Calculated properties

## wz-Al₀.₇₅Sc₀.₂₅N containing compensating V_cation (2.08% of cation sites) and V_N (2.08% of N sites), zero stress, one Al₃₅Sc₁₂N₄₇ special quasirandom structure (SQS)
r2SCAN results
remark: the same calculation in r2SCAN+rVV10 missed its lab check
squared thickness-mode coupling factor k_t²: 19.0 %

## wurtzite-type GaN with magnesium substituted on 8.33% and titanium on 8.33% of the cation sites, zero stress, one Ga₄₀Mg₄Ti₄N₄₈ special quasirandom structure (SQS)
HSE06 results
remark: not checked against measurements
squared thickness-mode coupling factor k_t²: 2.4 %

## wurtzite-phase Al₀.₇₅Sc₀.₂₅N in which arsenic occupies 2.08% of the anion positions, zero stress, one Al₃₆Sc₁₂N₄₇As special quasirandom structure (SQS)
PBEsol results
remark: the same calculation in r2SCAN+rVV10 missed its lab check
squared thickness-mode coupling factor k_t²: 16.0 %

## wurtzite-type AlN with magnesium substituted on 16.7% and hafnium on 16.7% of the cation sites, film orientation (0001), -2% biaxial strain, Al₃₂Mg₈Hf₈N₄₈ simulation cell, one quasi-random structure
r2SCAN results
remark: the same calculation in r2SCAN+rVV10 missed its lab check
squared thickness-mode coupling factor k_t²: 9.3 %